PBEsol at r2SCAN's lattice predicts that an O interstitial defect adjacent to a H interstitial defect in zinc blende SiGe (an ordered alloy, charge -1, Cs symmetry, local vibrational mode: the highest of 8, mainly a stretch of Si-H) (remark: rough, as the stretch pulls hard on its neighbours) has a harmonic vibrational frequency (64-site supercell, single k-point) of 1342 cm^-1.
r2SCAN+rVV10//rev-vdW-DF2 predicts that the dissociation of adsorbed CH3C(CH2)CH3 into adsorbed CH3C(CH2)CH2 and H on Mo(321) (remark: not checked against measurements) has a reaction energy with each species adsorbed separately of -1.04 eV.